Simulation summary

Crystal  Space group  System  Method  Energy difference ΔE with respect to the unstrained lattice [meV/atom]  Uniaxial normal stress (compression negative) [GPa]
Hg₂Cd₄SSe₅  P3m1  +1% [0001] uniaxial strain  PET-OMat-S (machine-learned potential)  0.534  0.572